DFT results

According to PBEsol, the (11-20) surface of In2AlSb3 (space group P3m1) (4.5 Å film) has a mean distance to the nearest neighbour of 2.710 Å, a distance between the film's outermost nuclei of 3.034 Å and a shortest distance between two atoms of 2.627 Å.
According to PBE, ZrHf2TiO8 (space group P-1, #2) has a mean distance from Hf to its 6 nearest neighbours of 2.091 Å.
At the PBE level, Te on the Bi site in La4BiSb3 (space group Pm-3m, #221) (1-in-4 replacement) shows a substitution energy of -1.45 eV.
According to r²SCAN, a neutral missing O atom (site 1 of 4) in Re3MoO12 (space group P4/mmm, #123) (32 atoms/cell) has a density of states within about 0.4 eV of the Fermi level of 0.274 states/eV per atom.